We ran HSE06 on Cs5K4As3 (P-3m1) and found that its calculated E_g (direct) is 1.77 eV. When WCs2S4 (Pmn21) is calculated with HSE06, the calculated E_g (direct) is 3.21 eV. We ran r2SCAN+U on Fe3VO6 (P1) and found that its calculated E_g (direct) is 0.13 eV. Experimentally, TlBr (CsCl structure, Pm-3m) has a smallest direct gap of 3.02 eV (4.2 K, X6+ to X6-). We ran HSE06 on TlBr (P42/nmc) and found that its calculated E_g (direct) is 2.81 eV. We ran HSE06 on K2MgCoF6 (Fm-3m) and found that its calculated E_g (direct) is 5.17 eV. We ran r2SCAN+rVV10 on PbICl (Pnma) and found that its calculated E_g (direct) is 3.21 eV. When Tb3BO6 (Cmc21) is calculated with PBE (remark: 4f levels left out), the calculated E_g (direct) is 4.46 eV. We ran r2SCANh on ZnLi2O2 (Fdd2) and found that its calculated E_g (direct) is 3.99 eV, its ρ is 3.82 g/cc and its energy above the convex hull of competing phases is 42 meV atom⁻¹. We ran HSE06 on Zn3Tl2Se4 (Ibam) and found that its calculated E_g (direct) is 2.02 eV. We ran HSE06 on vacancy-ordered double perovskite TcCs2Cl6 and found that its calculated E_g (direct) is 3.35 eV. We ran HSE06 on CsKO (P4/nmm) and found that its calculated E_g (direct) is 2.86 eV. When Zn7Mg3Te10 (P-4m2) is calculated with PBEsol, the calculated E_g (direct) is 1.43 eV.